| formula | functional | work of separation [J/m^2] | minimum distance across the interface d$_{min}$ [angstrom] | interfacial dipole shift [eV] |
|---|---|---|---|---|
| orthorhombic Si$_{2}$CN$_{4}$(100) on a trigonal CaMg$_{2}$Bi$_{2}$(0001) substrate | r2SCAN+rVV10 | 1.12 | 1.98 | 1.27 |